compound	space group	case	theory	d_min(P-W) [Å]	d_min(P-C) [Å]	P offset from the closest perfect-lattice C position (a vacancy) [Å]
WC	P-6m2, #187	interstitial phosphorus (P_i), minimum-energy configuration, P_C plus kicked-out C, P coordination 6 W + 9 C, off-lattice host C	r²SCAN	2.32	2.86	0.06